DFT results

When substitutional phosphorus on the oxygen site in monoclinic hafnium oxide (O site, CN = 3 (Hf), d$_{avg}$ = 2.08 Å, M = 1 μB (q = +6), 0 μB (q = +5), metastable at q = +5) is calculated with DFT (r2SCAN) (remark: it has rearranged away from the named sites; one charge is never the lowest (negative U); an unsure charge correction; one vibration describes it poorly; such barriers missed their lab check, and real ones can be far lower), the electron capture barrier E$_{b}$ (classical, CCD, initial charge state q = +6) is 2.21 eV.
We ran RPBE ΔSCF on r2SCAN+rVV10 geometries on a Si atom (bonded to 3 Cl and Si; one of 2 alike) of intact adsorbed Si2Cl6 on bare RuAl(110) (coverage 1.00 per nm²) (remark: its lab check passed, but had no case like this; at best metastable, as a reacted form is lower) and found that its Si 2p3/2 core-level binding energy relative to E$_{F}$ (calibrated against one experimental peak) is 102.51 eV.